Calculated properties

r2SCAN molecular dynamics predicts that the recoil ejection of Pt from the surface of bare Pt(100) (kick along the outward normal to the Pt atom, which has 8 Pt-Pt bonds to the surface and is outermost, 1.23 nm² cell at 0 K, one trajectory after a recoil of 7.418 eV) has a greatest force pulling the Pt back of 2.76 eV/Å, a rise of the Pt at the greatest force of 1.82 Å, an angle of its flight from the normal (as the Pt comes clear) of 2 degrees, a kinetic energy of its lateral motion (as the Pt comes clear) of 0.00 eV, a kinetic energy of the slab (as the Pt comes clear) of 0.65 eV and a largest displacement in the slab (as the Pt comes clear) of 0.29 Å.